- RhPd7 (Fm-3m), neutral Pd vacancy defect (Vac_Pd) (next to 12 Pd), simulation box of 32 atoms: DFT-PBEsol density of states within about 0.4 eV of the Fermi level 1.671 states/eV per atom